Calculated properties

With PBEsol, we obtain for tetragonal intermetallic BaMgAg (space group P4/nmm) a volume of 30 Å³ per atom.
Calculations on rhombohedral ordered NaSn$_{0.5}$Ge$_{0.5}$Cl$_3$ (space group R3) with PBEsol yield a bulk modulus of 10 GPa.
With SCAN+rVV10, we obtain for monoclinic CHf$_3$N$_2$Ti$_6$ (space group C2/m) a density of states within about 0.4 eV of the Fermi level of 0.608 states/eV per atom.
Calculations on VPd2Ag (space group P4/mmm) with r²SCAN yield a density of 10.27 g/cm³, a mean distance to the nearest neighbour of 2.678 Å, a lattice constant a of 2.785 Å, a lattice constant c of 7.752 Å and a mean distance from the Ag site to its 12 nearest neighbours of 2.854 Å.